Calculated properties

When AgBaGaF6 (space group P312) is calculated with PBE0@PBE, the theoretical direct band gap is 5.549 eV.
We ran DFT-r2SCAN on GeHfO8Si2 (space group #156) and found that its theoretical direct band gap is 4.776 eV.